DFT results

Ni3Al (Pm-3m), randomly placed Al vacancies, 2.9 per 100 lattice sites, or 12% of the Al sites, begun with parallel moments / r²SCAN on PBEsol geometries (remark: any ferromagnetism of this host is weak, and may not be real; this functional tends to overestimate metals' moments) / average magnitude of the atomic magnetic moments 0.30 μ_B / maximum magnitude of the on-site magnetic moment 0.68 μ_B
CoAl (Pm-3m), randomly placed Al vacancies, 2.8 per 100 lattice sites, or 6% of the Al sites, begun with parallel moments / PBEsol / average magnitude of the atomic magnetic moments 0.00 μ_B / maximum magnitude of the on-site magnetic moment 0.46 μ_B